* tetragonal Pt3VZn2 (space group P4/mmm, tetragonal): DFT (r2SCAN) (remark: without LO-TO splitting) highest zone-center phonon 278 cm-1
* rhombohedral CaMnO6Si2 (space group R-3, rhombohedral), -2% [11-20] uniaxial strain: DFT (r2SCAN) (remark: without LO-TO splitting) highest zone-center phonon 1089 cm-1
* B2 AlNi, -1% [110] uniaxial strain: DFT (LDA) (remark: without LO-TO splitting) highest zone-center phonon 318 cm-1
* cubic perovskite BaNbO3: MACE-MPA-0 (machine-learned potential) (remark: without LO-TO splitting) highest zone-center phonon 447 cm-1
* trigonal PtSSe3Zr (space group P3m1, trigonal), (0001)-plane biaxial strain: +0.75%: rVV10 (remark: without LO-TO splitting) highest zone-center phonon 288 cm-1
* orthorhombic NiV2 (space group Fmmm, orthorhombic): MEAM (force field) (remark: doubtful: it relaxed to a cell whose proportions differ from the given one's by over 8%; without LO-TO splitting) highest zone-center phonon 333 cm-1
* TiPtGe (space group P-6m2): SevenNet-0 (machine-learned potential) (remark: without LO-TO splitting) highest zone-center phonon 189 cm-1
* trigonal As2KNaZn2 (space group P-3m1, trigonal): PET-OMat-S (machine-learned potential) (remark: without LO-TO splitting) highest zone-center phonon 234 cm-1
* tetragonal As2In4NP (space group I-4, tetragonal): PET-OMAD-S+D3(BJ) (machine-learned potential) (remark: without LO-TO splitting) highest zone-center phonon 494 cm-1
* trigonal Hg2MgS8Zn5 (space group P3m1, trigonal): PET-OMAD-S+D3(BJ) (machine-learned potential) (remark: without LO-TO splitting) highest zone-center phonon 411 cm-1
* B2 CoFe, (111)-plane biaxial strain: -2%: DFT-PBEsol (remark: without LO-TO splitting) highest zone-center phonon 273 cm-1
* Ga2Se3 (space group I41md): SOGGA (remark: without LO-TO splitting) highest zone-center phonon 304 cm-1
* tetragonal IrRhTaZn (space group I-4m2, tetragonal), under uniaxial strain of +1.5% in the [001] direction, other dimensions fixed: DFT (r2SCAN) (remark: without LO-TO splitting) highest zone-center phonon 197 cm-1
* trigonal Ge3Pb4Si (space group P3m1, trigonal), (10-10)-plane biaxial strain: -0.75%: SevenNet-0 (machine-learned potential) (remark: without LO-TO splitting) highest zone-center phonon 287 cm-1
* orthorhombic Al2In2N3P (space group Pmm2, orthorhombic): DFT-PBEsol (remark: without LO-TO splitting) highest zone-center phonon 609 cm-1
* rhombohedral Bi4Ir4Se3Te (space group R3, rhombohedral): hybrid DFT (HSE06) (remark: without LO-TO splitting) highest zone-center phonon 220 cm-1